DFT results

C2H4 on the Si-terminated (111) surface of C54-phase TiSi2 by optB88-vdW//rev-vdW-DF2 (remark: the same calculation in rev-vdW-DF2 missed its lab check on binding energies) -> harmonic free energy of adsorption at 10 Pa (200 °C) 0.48 eV, harmonic free energy of adsorption at 10 Pa (300 °C) 0.74 eV, harmonic free energy of adsorption at 10 Pa (400 °C) 0.99 eV
SiH3OH on W(110) by RPBE//rev-vdW-DF2 (remark: the same calculation in rev-vdW-DF2 missed its lab check on binding energies; some starts fell apart, so it may be short-lived) -> harmonic free energy of adsorption at 10 Pa (200 °C) -0.94 eV, harmonic free energy of adsorption at 10 Pa (300 °C) -0.68 eV, harmonic free energy of adsorption at 10 Pa (400 °C) -0.41 eV
Al(C2H5)Cl2/NiAl(110) with mixed Al/Ni termination by r2SCAN+rVV10//rev-vdW-DF2 (remark: the same calculation in rev-vdW-DF2 missed its lab check on binding energies) -> harmonic free energy of adsorption at 10 Pa (200 °C) -0.45 eV, harmonic free energy of adsorption at 10 Pa (300 °C) -0.18 eV, harmonic free energy of adsorption at 10 Pa (400 °C) 0.08 eV
Al(CH3)2I on Cu(111) by rev-vdW-DF2 (remark: this method missed its lab check on binding energies) -> harmonic free energy of adsorption at 10 Pa (200 °C) -0.34 eV, harmonic free energy of adsorption at 10 Pa (300 °C) -0.08 eV, harmonic free energy of adsorption at 10 Pa (400 °C) 0.18 eV
surface-bound Br2 on silicon-terminated tetragonal MoSi2(112) by optB88-vdW//rev-vdW-DF2 (remark: the same calculation in rev-vdW-DF2 missed its lab check on binding energies) -> harmonic free energy of adsorption at 10 Pa (200 °C) -0.37 eV, harmonic free energy of adsorption at 10 Pa (300 °C) -0.15 eV, harmonic free energy of adsorption at 10 Pa (400 °C) 0.07 eV
CH3I adspecies on the Al termination of RuAl(100) by optB88-vdW//rev-vdW-DF2 (remark: the same calculation in rev-vdW-DF2 missed its lab check on binding energies) -> harmonic free energy of adsorption at 10 Pa (200 °C) 0.54 eV, harmonic free energy of adsorption at 10 Pa (300 °C) 0.75 eV, harmonic free energy of adsorption at 10 Pa (400 °C) 0.95 eV
CH3CCH adsorbed on Al/Co-terminated CoAl(110) by rev-vdW-DF2 (remark: this method missed its lab check on binding energies) -> harmonic free energy of adsorption at 10 Pa (200 °C) -1.60 eV, harmonic free energy of adsorption at 10 Pa (300 °C) -1.33 eV, harmonic free energy of adsorption at 10 Pa (400 °C) -1.07 eV
SiBr3Cl adsorbed on Si-terminated ZrSi2(021) (axes c < a < b) by optB88-vdW//rev-vdW-DF2 (remark: the same calculation in rev-vdW-DF2 missed its lab check on binding energies) -> harmonic free energy of adsorption at 10 Pa (200 °C) 0.71 eV, harmonic free energy of adsorption at 10 Pa (300 °C) 0.97 eV, harmonic free energy of adsorption at 10 Pa (400 °C) 1.22 eV
TaCl5 adsorbed on N-terminated ε-TaN(10-11) by r2SCAN+rVV10//rev-vdW-DF2 (remark: the same calculation in rev-vdW-DF2 missed its lab check on binding energies) -> harmonic free energy of adsorption at 10 Pa (200 °C) -3.17 eV, harmonic free energy of adsorption at 10 Pa (300 °C) -2.89 eV, harmonic free energy of adsorption at 10 Pa (400 °C) -2.62 eV
CH2NH adsorbed on Ru/Si-terminated CsCl-type RuSi(110) by rev-vdW-DF2 (remark: this method missed its lab check on binding energies) -> harmonic free energy of adsorption at 10 Pa (200 °C) 0.12 eV, harmonic free energy of adsorption at 10 Pa (300 °C) 0.39 eV, harmonic free energy of adsorption at 10 Pa (400 °C) 0.67 eV
Al(EtCp)(CH3)2 adsorbed on Al/Ir-terminated IrAl(110) by optB88-vdW//rev-vdW-DF2 (remark: the same calculation in rev-vdW-DF2 missed its lab check on binding energies) -> harmonic free energy of adsorption at 10 Pa (200 °C) -1.15 eV, harmonic free energy of adsorption at 10 Pa (300 °C) -0.79 eV, harmonic free energy of adsorption at 10 Pa (400 °C) -0.44 eV
CHCCHCCHCHO adsorbed on Ru(0001) by optB88-vdW//rev-vdW-DF2 (remark: the same calculation in rev-vdW-DF2 missed its lab check on binding energies) -> harmonic free energy of adsorption at 10 Pa (200 °C) -4.37 eV, harmonic free energy of adsorption at 10 Pa (300 °C) -4.02 eV, harmonic free energy of adsorption at 10 Pa (400 °C) -3.67 eV
c-CH2CH2CH2CH2CHCH/Mo(321) by rev-vdW-DF2 (remark: this method missed its lab check on binding energies) -> harmonic free energy of adsorption at 10 Pa (200 °C) -0.66 eV, harmonic free energy of adsorption at 10 Pa (300 °C) -0.38 eV, harmonic free energy of adsorption at 10 Pa (400 °C) -0.11 eV
(110)-oriented γ-TiAl with Al(N(CH3)2)2Br adsorbed on its Al-terminated surface by optB88-vdW//rev-vdW-DF2 (remark: the same calculation in rev-vdW-DF2 missed its lab check on binding energies) -> harmonic free energy of adsorption at 10 Pa (200 °C) -1.31 eV, harmonic free energy of adsorption at 10 Pa (300 °C) -0.99 eV, harmonic free energy of adsorption at 10 Pa (400 °C) -0.67 eV
cyclo[C(CH2)CHCHCHCH] adsorbate on Ni-terminated Ni2Si(100) in the δ phase (setting with b < a < c) by optB88-vdW//rev-vdW-DF2 (remark: the same calculation in rev-vdW-DF2 missed its lab check on binding energies) -> harmonic free energy of adsorption at 10 Pa (200 °C) -1.23 eV, harmonic free energy of adsorption at 10 Pa (300 °C) -0.95 eV, harmonic free energy of adsorption at 10 Pa (400 °C) -0.67 eV
SiCl3CH3 adspecies on the Si termination of NbSi2(10-12) by rev-vdW-DF2 (remark: this method missed its lab check on binding energies) -> harmonic free energy of adsorption at 10 Pa (200 °C) 0.78 eV, harmonic free energy of adsorption at 10 Pa (300 °C) 1.02 eV, harmonic free energy of adsorption at 10 Pa (400 °C) 1.25 eV
SiClI3 adsorbed on Si-terminated TiSi(210) (axes b < c < a) by optB88-vdW//rev-vdW-DF2 (remark: the same calculation in rev-vdW-DF2 missed its lab check on binding energies; an adsorbate has partly split; some starts fell apart, so it may be short-lived) -> harmonic free energy of adsorption at 10 Pa (200 °C) -1.16 eV, harmonic free energy of adsorption at 10 Pa (300 °C) -0.90 eV, harmonic free energy of adsorption at 10 Pa (400 °C) -0.65 eV
CoCl2 adspecies on the Si termination of CoSi2(111) by optB88-vdW//rev-vdW-DF2 (remark: the same calculation in rev-vdW-DF2 missed its lab check on binding energies) -> harmonic free energy of adsorption at 10 Pa (200 °C) -2.02 eV, harmonic free energy of adsorption at 10 Pa (300 °C) -1.74 eV, harmonic free energy of adsorption at 10 Pa (400 °C) -1.47 eV
Al(C2H5)F2 adsorbed on Al/Rh-terminated RhAl(110) by rev-vdW-DF2 (remark: this method missed its lab check on binding energies) -> harmonic free energy of adsorption at 10 Pa (200 °C) -0.53 eV, harmonic free energy of adsorption at 10 Pa (300 °C) -0.25 eV, harmonic free energy of adsorption at 10 Pa (400 °C) 0.02 eV
Cl* on Si/Ti-terminated Ti5Si3(0001) by RPBE//rev-vdW-DF2 (remark: the same calculation in rev-vdW-DF2 missed its lab check on binding energies; its magnetic state may differ from rev-vdW-DF2's; the program warned about an electronic state) -> harmonic free energy of adsorption at 10 Pa (200 °C) -3.42 eV, harmonic free energy of adsorption at 10 Pa (300 °C) -3.20 eV, harmonic free energy of adsorption at 10 Pa (400 °C) -2.99 eV
MoO2I adspecies on the Si termination of Mo5Si3(110) by r2SCAN+rVV10//rev-vdW-DF2 (remark: the same calculation in rev-vdW-DF2 missed its lab check on binding energies) -> harmonic free energy of adsorption at 10 Pa (200 °C) -3.26 eV, harmonic free energy of adsorption at 10 Pa (300 °C) -2.94 eV, harmonic free energy of adsorption at 10 Pa (400 °C) -2.63 eV
NiI2/NiSi(111) with mixed Ni/Si termination by RPBE//rev-vdW-DF2 (remark: the same calculation in rev-vdW-DF2 missed its lab check on binding energies; some starts fell apart, so it may be short-lived) -> harmonic free energy of adsorption at 10 Pa (200 °C) -1.58 eV, harmonic free energy of adsorption at 10 Pa (300 °C) -1.31 eV, harmonic free energy of adsorption at 10 Pa (400 °C) -1.04 eV
SiF4 adspecies on the Si termination of Mo3Si(110) by r2SCAN+rVV10//rev-vdW-DF2 (remark: the same calculation in rev-vdW-DF2 missed its lab check on binding energies) -> harmonic free energy of adsorption at 10 Pa (200 °C) 0.80 eV, harmonic free energy of adsorption at 10 Pa (300 °C) 1.01 eV, harmonic free energy of adsorption at 10 Pa (400 °C) 1.21 eV
C2H2 adsorbed at the (011) face of IrSi with Si termination (axis convention b < a < c) by optB88-vdW//rev-vdW-DF2 (remark: the same calculation in rev-vdW-DF2 missed its lab check on binding energies) -> harmonic free energy of adsorption at 10 Pa (200 °C) -0.79 eV, harmonic free energy of adsorption at 10 Pa (300 °C) -0.53 eV, harmonic free energy of adsorption at 10 Pa (400 °C) -0.26 eV